First-principles data

Within AM05, AgAu3Cs4 [Pmm2] is found to have a formation energy of -0.2 eV per atom.
Within MACE-MPA-0 (machine-learned potential), MgBa5 [P-62m] is found to have a formation energy of 0.1 eV per atom.
AuAgS2 [C2/m] was studied in vdW-DF3-opt1, where its formation energy equals -0.1 eV per atom.
Ag2GeSn [P4/mmm] was studied in r²SCAN, where its formation energy equals 0.2 eV per atom.
Within r²SCAN, Ag2La2SbP [P-6m2] is found to have a formation energy of -0.8 eV per atom.
Within r²SCAN+rVV10, Cu6ZnSi [P-6m2] (remark: doubtful: it includes the strain energy of another functional's geometry) is found to have a formation energy of -0.1 eV per atom.
Within r²SCAN+rVV10, AlTi2InSb4 [R3m] is found to have a formation energy of -0.1 eV per atom.
Al2Si2SO5 [Cm] was studied in LAK, where its formation energy equals -2.5 eV per atom.
LaCaNaBr6 [P3] was studied in WC, where its formation energy equals -2.1 eV per atom.
Within HSE, CaBaSb [P4/nmm] (remark: doubtful: it includes the strain energy of another functional's geometry) is found to have a formation energy of -0.9 eV per atom.
Within PET-MAD-S 1.6 (machine-learned potential), TiPd2 [Immm] (remark: doubtful: it relaxed to a cell whose proportions differ from the given one's by over 8%) is found to have a formation energy of -0.7 eV per atom.
YRu2Ga3 [P6/mmm] was studied in OFR2, where its formation energy equals -0.4 eV per atom.
VMnCd [I4mm] was studied in RPA@r²SCAN, where its formation energy equals 0.1 eV per atom.
Within GGA-PBEsol, Mg3TaN3 [Cmcm] is found to have a formation energy of -0.9 eV per atom.
Within HSE, WSnCu6Se4S4 [Imm2] is found to have a formation energy of -0.5 eV per atom.
ScZrRuCu [F-43m] was studied in mBEEF, where its formation energy equals -0.5 eV per atom.